Simulation summary

1. Ag6Al (R-3), (11-20) face, 7.6 Å film: DFT (LDA) surface energy σ 1.56 J/m²
2. CaMg5Se6 (C2/m), (010) face, 11.7 Å film: DFT-HSE06 surface energy σ 0.81 J/m²
3. SrAg4 (I4/mmm), (100) face, 6.4 Å film: DFT-r2SCAN surface energy σ 0.78 J/m²
4. MgSnBi2 (I-42d), (110) face, 9.5 Å film: PBEsol+D3(BJ) (remark: doubtful: it includes the strain energy of another functional's geometry) surface energy σ 0.59 J/m²
5. VRuAg2 (P4/nmm), (100) face, 8.8 Å film: DFT-r2SCAN surface energy σ 1.83 J/m²
6. Pt2Ag3 (I4/mmm), (101) face, 8.3 Å film: r²SCAN+SOC (remark: doubtful: it includes the strain energy of another functional's geometry) surface energy σ 1.33 J/m²
7. Ca2Cu2Ga (C2/c), (010) surface, 11.1 Å film: DFT-PBEsol surface energy σ 0.95 J/m²
8. BaScAuS3 (Cmcm), (110) face, 11.3 Å film: HISS (remark: doubtful: it includes the strain energy of another functional's geometry) surface energy σ 0.41 J/m²
9. Pt2Pd3Cu (P4/mmm), (110) face, 5.8 Å film: DFT-HSE06 (remark: doubtful: it includes the strain energy of another functional's geometry) surface energy σ 1.65 J/m²
10. P4N6O (Pnnm), (010) face, 6.9 Å film: DFT-r2SCAN surface energy σ 1.16 J/m²
11. Sc2C (P-3m1), (11-20) face, 8.2 Å film: DFT-r2SCAN surface energy σ 1.72 J/m²
12. WFePt2 (P4/mmm), (110) face, 3.8 Å film: EAM (force field) surface energy σ 2.44 J/m²
13. NbPtSi (Pnma), (010) surface, 5.7 Å film: DFT-HSE06 (remark: doubtful: it includes the strain energy of another functional's geometry) surface energy σ 2.57 J/m²
14. KHS (R3m), (11-20) face, 12.3 Å film: DFT-r2SCAN surface energy σ 0.25 J/m²
15. Ta2VMo3 (P4/mmm), (110) face, 8.9 Å film: DFT-r2SCAN surface energy σ 2.80 J/m²
16. Hf2Nb3C2N3 (C2/m), (100) face, 13.8 Å film: optB88-vdW (remark: doubtful: it includes the strain energy of another functional's geometry) surface energy σ 3.92 J/m²